| crystal | functional | remark | minimum adsorbate–surface C–Co distance [angstrom] | minimum adsorbate–surface N–Co distance [angstrom] | longest carbon-nitrogen bond length in the adsorbate [angstrom] | C–C bond length in the adsorbate [angstrom] |
|---|---|---|---|---|---|---|
| CHNC(CH<sub>3</sub>)NC/Co(0001) adsorption system | rev-vdW-DF2 | some starts fell apart, so it may be short-lived | 1.88 | 1.88 | 1.36 | 1.49 |